First-principles data

| crystal | space group | method | calculated direct band gap [eV] |
|---|---|---|---|
| SnSi2S6 | C2 | HSE06@PBE | 2.573 |